Computed values

[NbCl$_{6}$]⁻ anion in water, octahedral, S = 0
functional: B3LYP-D4/C-PCM with no outer waters
bond length from Nb to Cl: 2.380 Å